{"compound": "amorphous InGaZnO4", "system": "H atom (neighbours Ga at 1.57 Å (which has 3 O); nearest O at 2.46 and 2.60 Å) at an O vacancy holding one H (charge 0; as H on metal; the missing O was bonded to 2 In and 1 Ga; nearest metals Ga at 2.1 Å, Ga at 2.3 Å, In at 2.5 Å, In at 2.7 Å and In at 3.4 Å)", "method": "LAK on r²SCAN geometries", "remark": "a learned potential made the glass; it may ionize in a larger cell; this form is never the stable one in HSE06", "net s spin on the atom (in its PAW sphere) [electrons]": 0.004}